DFT results

r²SCAN run on AgSiF5 (I-4) finished: energy of formation = -2.7 eV/atom
r²SCAN run on trigonal Li5Cs2P2 (P-3m1) finished: energy of formation = -0.5 eV/atom
r²SCAN run on orthorhombic TaNaB2O6 (Pna21) finished: energy of formation = -2.7 eV/atom
r²SCAN run on RbTl2F3 (P4/mmm) finished: energy of formation = -2.1 eV/atom
r²SCAN run on cubic Sn3PtBa (Pm-3m) finished: energy of formation = -0.2 eV/atom
r2SCAN+rVV10 run on WMoO6 (P21) finished: energy of formation = -2.2 eV/atom
r²SCAN run on tetragonal AlInZnZr (P4/mmm) finished: energy of formation = -0.4 eV/atom
r²SCAN run on orthorhombic elemental gallium (Ga) (Cmcm) finished: energy of formation = 0.1 eV/atom
r2SCAN+rVV10 run on rhombohedral Cr3SbSe6 (R-3) finished: energy of formation = -0.7 eV/atom
r²SCAN run on orthorhombic YLu2S4 (Cmmm) finished: energy of formation = -2.3 eV/atom
r2SCAN+rVV10 run on Sr3SnBr4F4 (P4mm) finished: energy of formation = -3.0 eV/atom
r²SCAN run on cubic PdTeSe (P213) finished: energy of formation = -0.3 eV/atom
r²SCAN run on orthorhombic TaTlS3 (Pnma) finished: energy of formation = -1.0 eV/atom
r2SCAN+rVV10 run on rhombohedral lithium metaantimonate (LiSbO3) (R3c) finished: energy of formation = -1.9 eV/atom
r2SCAN+rVV10 run on monoclinic Ge3Se2Br2 (Cm) finished: energy of formation = -0.3 eV/atom
r²SCAN run on rhombohedral Y2Ge2NH (R3m) finished: energy of formation = -1.0 eV/atom